monoclinic ordered BaGa1.5Al0.5 [Cm] by r2SCAN (remark: doubtful: it includes the strain energy of another functional's geometry) -> formation enthalpy -0.47 eV/atom
cubic VFe3Se4 [P-43m] by vdW-DF-cx -> formation enthalpy -0.25 eV/atom
tetragonal MgZr2Sn [P4/mmm] by PBEsol -> formation enthalpy -0.35 eV/atom
triclinic BeZnTeSe [P1] by PBEsol (remark: doubtful: it relaxed to a cell whose proportions differ from the given one's by over 8%) -> formation enthalpy -0.49 eV/atom
tetragonal TaPbP [P4/nmm] by SG4 -> formation enthalpy 0.35 eV/atom
orthorhombic MnFeIrSn [Pmmm] by PBEsol -> formation enthalpy 0.00 eV/atom
LaPdP [P63/mmc] by vdW-DF3-opt2 -> formation enthalpy -1.33 eV/atom
ScZrGa [P4/nmm] by SevenNet-l3i5 (machine-learned potential) (remark: doubtful: it relaxed to a cell whose proportions differ from the given one's by over 8%) -> formation enthalpy -0.41 eV/atom
tetragonal Hf3SiO8 [I-42m] by RPA@r2SCAN -> formation enthalpy -3.56 eV/atom
cubic ZrSi5N8 [F-43m] by PET-OMat-S (machine-learned potential) -> formation enthalpy -0.92 eV/atom
KAgZn3S2O2 [Cm] by SevenNet-0 (machine-learned potential) -> formation enthalpy -0.89 eV/atom
tetragonal Hf5Cr [P4/mmm] by r2SCAN+rVV10 -> formation enthalpy 0.12 eV/atom
cubic CoMn [Pm-3m] by MACE-MPA-0 (machine-learned potential) -> formation enthalpy -0.06 eV/atom
cubic LiRh2Al [Fm-3m] by RPA@PBEsol (remark: doubtful: it includes the strain energy of another functional's geometry) -> formation enthalpy -0.63 eV/atom
rhombohedral CaMgSe2 [R3m] by PBEsol -> formation enthalpy -1.57 eV/atom
rhombohedral BaSrBiTaO6 [R3] by optB88-vdW -> formation enthalpy -2.92 eV/atom
monoclinic Ca2MnN2 [C2/m] by MACE-MPA-0 (machine-learned potential) (remark: not the ground state) -> formation enthalpy -0.82 eV/atom
monoclinic La4O2Te3S [Cm] by PBEsol -> formation enthalpy -2.35 eV/atom
monoclinic RbPF6 [C2/m] by HSE06 (remark: doubtful: it includes the strain energy of another functional's geometry) -> formation enthalpy -2.94 eV/atom
monoclinic NbV3S10 [Pm] by r2SCAN+D3(BJ) -> formation enthalpy -0.76 eV/atom
hexagonal HfNbCS [P-6m2] by r2SCAN+SOC -> formation enthalpy -1.26 eV/atom
TaPtCu4 [F-43m] by r2SCAN+rVV10 -> formation enthalpy -0.21 eV/atom
monoclinic AgCuIn2S2Te2 [C2] by LDA (remark: doubtful: it includes the strain energy of another functional's geometry) -> formation enthalpy -0.32 eV/atom
orthorhombic CaLaRuCu [Amm2] by r2SCAN -> formation enthalpy -0.12 eV/atom
Zn2Ga3InO8 [R-3m] by SevenNet-0 (machine-learned potential) -> formation enthalpy -1.72 eV/atom
rhombohedral Cs4HgP2 [R-3m] by PET-OMAD-S (machine-learned potential) -> formation enthalpy -0.39 eV/atom
orthorhombic Ba2ZnO3 [Cmc2_1] by PBEsol -> formation enthalpy -2.25 eV/atom
monoclinic BiAsTe3 [Cm] by r2SCAN+rVV10 (remark: doubtful: it includes the strain energy of another functional's geometry) -> formation enthalpy -0.10 eV/atom
rhombohedral ordered In0.2Ga0.8As0.2Sb0.8 [R3m] by HSE06 -> formation enthalpy -0.24 eV/atom
trigonal La3In2Al [P-3m1] by optPBE-vdW -> formation enthalpy -0.48 eV/atom
tetragonal MgSc2InN [P4/mmm] by rev-vdW-DF2 -> formation enthalpy -1.01 eV/atom
SrCa3S4 [Cmmm] by BEEF-vdW -> formation enthalpy -2.27 eV/atom